Computed values

Within GGA-PBEsol, Zr substituting for Ti (14-fold site) in Ti2Sn (P63/mmc) (1 in 24) is found to have a ΔE_sub of -0.25 eV.

Within vdW-DF-cx, the neutral yttrium vacancy (V_Y) in B2 YAg (simulation box of 32 atoms) is found to have a DOS within ~0.4 eV of EF of 0.804 states/eV per atom.

When SnO2 (P42/mnm) is measured, the electron mass is 0.3 m_e (density-of-states). SnO₂ (P6₃/mmc, hexagonal) was studied in GGA-PBEsol, where its conduction-band effective mass equals 0.25 m_e.

A (010)-oriented surface of Sr₂PdAuIn₄ (Amm2, orthorhombic) (film 6.8 angstroms in thickness) was studied in HSE, where its vacuum work function equals 3.32 eV.

A (110)-oriented surface of Ta₅W₄Ru (P4/mmm, tetragonal) (film 4.5 angstroms in thickness) was studied in rev-vdW-DF2, where its DOS within ~0.2 eV of EF equals 1.318 states/eV per atom.

A neutral O interstitial in Ir4Rh5 (I4/mmm) (27-atom cell) was studied in SCAN+rVV10, where its DOS within ~0.4 eV of EF equals 1.159 states/eV per atom.

A palladium substitutional on silver (Pd_Ag) in Ti₂Ag (I4/mmm, tetragonal) (1 out of 9) was studied in optPBE-vdW, where its ΔE_sub equals -1.06 eV.

A 2D form of ordered In₀.₅Ga₀.₅Se (C2/m, monoclinic) (thickness of 2 layers) was studied in PBEsol+D3, where its conduction band minimum below the vacuum level equals 4.19 eV.

Within DFT-LDA, a neutral hydrogen interstitial defect (Hᵢ) in ThNAt (P4/nmm, tetragonal) (simulation box of 24 atoms) is found to have a calculated width of the largest electronic gap close to EF of 1.346 eV and a calculated HOMO-LUMO gap of 0.212 eV.

A (11-20)-oriented surface of Co₂PtTe₆ (P-31m, trigonal) (film 10.0 angstroms in thickness) was studied in GGA-PBEsol, where its vacuum work function equals 4.76 eV.

Within r²SCAN, a (100)-oriented surface of SnHg₃Se₄ (I-42m, tetragonal) (film 6.3 angstroms in thickness) is found to have a valence band maximum below the vacuum level of 5.79 eV.

Within HSE, a (001)-oriented surface of TiNiSi-type YPdAl (film 11.5 angstroms in thickness) is found to have a calculated band gap Eg of 0.00 eV.

Nb6InGa (Pm-3) was studied in PET-MAD-S 1.6 (machine-learned potential), where its isotropic shear modulus μ (Hill approximation) equals 52.05 GPa, its E_VRH equals 139.9 GPa, its maximum zone-centre vibrational frequency of the computational cell equals 211.8 cm^-1, its energy relative to the composition-weighted average of Nb₃In and Nb₃Ga in their Pm-3n forms equals 6.722 meV/atom, its ν (Hill average) equals 0.344 and its longitudinal wave velocity of the polycrystalline aggregate equals 5.066 km/s.

Within GGA-PBEsol, the neutral carbon vacancy (V_C) (site 2 of 2) in Hf₄Nb₂Al₃C₃ (C2/c, monoclinic) (24-atom supercell, elemental reference states) is found to have an energy of formation of 3.36 eV.

Within SCAN, a (010)-oriented surface of LiC₂HO₂ (P-1, triclinic) (film 9.4 angstroms in thickness) (remark: doubtful: it includes the strain energy of another functional's geometry) is found to have a surface energy per unit area of 0.33 J m-2.

A nickel substitutional on copper (Ni_Cu) in La₃Cu₂Al₃ (P2₁/m, monoclinic) (1 out of 8) was studied in r²SCAN, where its DOS within ~0.4 eV of EF equals 0.701 states/eV per atom.

A (10-10)-oriented surface of CoIn₈ (P-62m, hexagonal) (film 6.7 angstroms in thickness) was studied in HSE (remark: doubtful: it includes the strain energy of another functional's geometry), where its surface energy per unit area equals 0.51 J m-2.

An indium substitutional on gallium (In_Ga) in Ti₆Ga₂P (P-62m, hexagonal) (1 out of 6) was studied in PET-OMat-S (machine-learned potential), where its ΔE_sub equals 1.13 eV.

Within HSE, a (010)-oriented surface of V₃Cu (Cmmm, orthorhombic) (film 7.8 angstroms in thickness) is found to have a calculated band gap Eg of 0.00 eV.

Hf₈Mo₃WPb₄ (I4/mmm, tetragonal) was studied in PET-OMat-S (machine-learned potential) (remark: doubtful: it relaxed to a cell whose proportions differ from the given one's by over 8%), where its S-wave velocity of the polycrystalline material equals 1.660 km/s and its Debye temperature from elastic constants equals 200.7 K.

A neutral oxygen interstitial defect (Oᵢ) in Na₂AgSbCl₆ (R3, rhombohedral) (simulation box of 40 atoms) was studied in optB88-vdW, where its calculated width of the largest electronic gap close to EF equals 2.046 eV and its calculated HOMO-LUMO gap equals 2.046 eV.

A (0001)-oriented surface of Bi₂Se₃ (R-3c, rhombohedral) (film 9.7 angstroms in thickness) was studied in HSE, where its valence band maximum below the vacuum level equals 5.09 eV.

Within GGA-PBEsol, the neutral indium vacancy (V_In) in FrInO₂ (I-42d, tetragonal) (simulation box of 32 atoms) is found to have a calculated width of the largest electronic gap close to EF of 1.244 eV and a calculated HOMO-LUMO gap of 0.000 eV.

YCu₄ (I4/mmm, tetragonal) was studied in r²SCAN, where its volume per atom equals 15.3 Å3/atom.